Computed values

Within HSE06 hybrid DFT, an Au_Zr center in polar orthorhombic zirconium(IV) oxide is found to have a zero phonon line (hole capture at charge -2) of 2.89 eV, a relaxation energy (hole capture at charge -2) of 1.22 eV, a mean phonon energy (hole capture at charge -2) of 62 meV, a lower bound on the Huang Rhys factor (hole capture at charge -2) of 19.8, a classical barrier to nonradiative capture (hole capture at charge -2) of 0.57 eV and an emission peak if radiative (hole capture at charge -2) of 1.67 eV.